First-principles data

Task: estimate the hybrid DFT (HSE06) result for KP (P212121, No. 19).
Answer: computed minimum vertical gap between the valence and conduction bands 1.77 eV